Computed values

- Ga2SeS (C2/m), sheet, 1 layer: r²SCAN+D3(BJ) conduction band minimum below the vacuum level 3.51 eV
- CdZrN2 (R-3m), (10-10) surface, 3.8 Å film: PBEsol avg. NN distance rNN 2.136 Å, z_max − z_min of the slab's atomic positions 3.210 Å, closest atom–atom distance 2.031 Å
- Si6 Ta2 W1 (C222, orthorhombic), Sn_{Si} center (next to 9 Si, 2 Ta and 3 W), doped with 4.17% tin: PBEsol DOS near EF (about ±0.4 eV) 0.284 states/eV per atom
- Hg2 Te3 Zn1 (C2, monoclinic), Ag_{Hg} center, on 1 of 8 sublattice sites: PBE theoretical widest DOS gap near the Fermi level EF 0.428 eV, theoretical E_LUMO − E_HOMO 0.000 eV
- CaF2-type PtAl₂: PW91 DOS near EF (about ±0.4 eV) 0.390 states/eV per atom
- NiAs-type VP, (10-10) facet, 5.4 Å thin film: PBE avg. NN distance rNN 2.353 Å, z_max − z_min of the slab's atomic positions 4.682 Å, closest atom–atom distance 2.337 Å
- SnSiGe2 (Pm), Co substituting for Si (site 1 of 3), 1 in 6: r²SCAN+rVV10 DOS near EF (about ±0.4 eV) 0.220 states/eV per atom
- C2 Hf1 Si1 (P3m1, trigonal), (11-20) facet, 6.7 Å thin film: PBE theoretical lowest direct bandgap 1.063 eV